When the ZnI/Cu(111) adsorption system is calculated with RPBE//rev-vdW-DF2 (remark: the same calculation in rev-vdW-DF2 missed its lab check; some starts fell apart, so it may be short-lived), the formation energy (against Zn(s), HI(g) and H2(g)) is -1.42 eV. When RuF(ads) on I-precovered Ru(0001) with an I areal density of 5.9 × 10^14 cm⁻² (supercell area of 1.02 nm²) is calculated with rev-vdW-DF2 (remark: this method missed its lab check on clean surfaces), the formation energy (against Ru(s), HF(g) and H2(g)) is 1.08 eV and the change in adsorption energy from the clean surface (positive if weaker) is 0.83 eV. When an interstitial N2 molecule in amorphous In-Ga-Zn oxide (In:Ga:Zn = 3:1:1) (mean over sites beside voids, Fermi level at the conduction band minimum, against N2 gas) is calculated with HISS (remark: a learned potential made the glass; not checked against measurements; without dispersion), the formation energy (charge 0) is 1.07 eV. When CHNH2* on γ-TiAl(110) with Al termination is calculated with optB88-vdW//rev-vdW-DF2 (remark: the same calculation in rev-vdW-DF2 missed its lab check), the formation energy (against CH4(g), NH3(g) and H2(g)) is 1.04 eV.